According to r2SCAN+rVV10, the band of the skeletal bend at N bonded to two C and Ti (mixed with the skeletal bend at Ti bonded to three N, two O and three Ru; 2 modes per cell) at the reacting site after the step Ti(NMe2)4 → Ti(NMe2)3* + NMe2* on Ru(0001), with a quarter layer of O in hcp hollows (2×2) (1.0 nm² cell) (remark: the product may have lower forms) has a share of the named motion in the band of 32 %.